compound & symmetry & system & method & result \\
\hline
Nb$_{2}$MoRh & Fm$\bar{3}$m & - & PET-OMAD-S (machine-learned potential) & Hill shear modulus 67.74 GPa; VRH Young's modulus 183.7 GPa; elastic tensor component C$_{11}$ 291.1 GPa; elastic tensor component C$_{12}$ 174.0 GPa; elastic tensor component C$_{44}$ 74.67 GPa; isotropic Poisson ratio (VRH) 0.356 \\
Al$_{2}$PSb & Pmc2$_{1}$ & +2.4% uniaxial strain along [001] & DFT-PBEsol & softest optical mode frequency at q = 0 (negative if unstable) 52.16 cm^-1 \\
Cs$_{2}$Mg$_{2}$SbBi & P4mm & - & DFT-r2SCAN & average electron effective mass 0.30 m₀ \\
AgCuHgGeSe$_{4}$ & I$\bar{4}$ & -1% biaxial strain in the (100) plane & DFT-r2SCAN & calculated energy gap 0.00 eV \\